{"formula": "cubic VMnFeAl", "sg": "#216", "case": "(110) surface, 8.0-Å-thick slab", "xc": "PBEsol", "remark": "doubtful", "computed band gap Eg [eV]": 0.0}
{"formula": "tetragonal MgLa₂Co₂", "sg": "#127", "case": "Al_Co, 1/12 substitution", "xc": "r2SCAN", "remark": "doubtful: the cells may be in different spin or electronic states, so their differences needn't come from the stated change", "ΔE_sub [eV]": -2.8}
{"formula": "orthorhombic YCu₃Al₂", "sg": "#63", "case": "Zr_Y, 1/4 substitution", "xc": "r2SCAN+SOC", "electronic DOS in a window of about ±0.4 eV centered on the Fermi energy [states/eV per atom]": 0.411}
{"formula": "Cd5HgO6", "sg": "C2/m", "xc": "vdW-DF-C09", "remark": "doubtful: the average over energy may be far from the value at the Fermi level itself, and can even change the other way", "electronic DOS in a window of about ±0.4 eV centered on the Fermi energy [states/eV per atom]": 0.306}
{"formula": "monoclinic In₂Te₅", "sg": "#12", "case": "sheet, layer count 4", "xc": "HSE06+D3", "computed lowest direct band-gap energy E_dir [eV]": 1.771}
{"formula": "monoclinic ZrNbNiSi₂", "sg": "#12", "xc": "r2SCAN-L", "electronic DOS in a window of about ±0.2 eV centered on the Fermi energy [states/eV per atom]": 0.493}
{"formula": "trigonal CrCdO₆I", "sg": "#149", "xc": "PBEsol", "remark": "not the ground state", "cell volume per atom [Å³/atom]": 12}
{"formula": "trigonal Cs₂ThI₆", "sg": "#164", "xc": "r2SCAN+rVV10", "E_f [eV atom⁻¹]": -1.9}
{"formula": "ZrNbMn4", "sg": "F-43m", "xc": "PBEsol", "electronic DOS in a window of about ±0.4 eV centered on the Fermi energy [states/eV per atom]": 1.328, "near-EF spin polarization [%]": 12.50, "maximum local spin moment [μB]": 0.767}
{"formula": "orthorhombic TaIr₅", "sg": "#65", "case": "Vac_Ir× (site 2 of 3), 36-atom cell, Ta-rich growth conditions", "xc": "r2SCAN", "remark": "doubtful", "formation energy [eV]": 1.7}
{"formula": "orthorhombic Cd₂Sn₂As₃P", "sg": "#42", "xc": "PBEsol", "electronic DOS in a window of about ±0.4 eV centered on the Fermi energy [states/eV per atom]": 0.110, "mixing energy relative to CdSnAs₂ and CdSnP₂ in the P4̄m2 structure [meV per atom]": 1.832}
{"formula": "orthorhombic Pb₄SnSe₂Te₃", "sg": "#44", "xc": "r2SCAN", "a [Å]": 4.488, "b lattice parameter [Å]": 6.397, "c-axis length [Å]": 22.50, "crystallographic density Dx [g/cm3]": 7.649, "average nearest-neighbor distance ⟨dNN⟩ [Å]": 3.119, "avg. distance from Pb to its 6 NNs [Å]": 3.199}
{"formula": "monoclinic MgAu₂F₈", "sg": "#12", "case": "sheet, 1 layer thick", "xc": "rVV10", "E_f [eV atom⁻¹]": -1.8}
{"formula": "Ti5Mn4Ru", "sg": "P4/mmm", "xc": "r2SCAN", "remark": "doubtful", "cell volume per atom [Å³/atom]": 14}
{"formula": "LiF2H", "sg": "R-3m", "case": "neutral H vacancy, 32-atom cell, from the pure elements", "xc": "LDA", "remark": "doubtful: it includes the strain energy of another functional's geometry", "formation energy [eV]": 4.5}
{"formula": "IrAsTe", "sg": "P21/c", "case": "(001) surface, 9.3 Å film", "xc": "PBEsol", "surface formation energy [J/m2]": 1.0}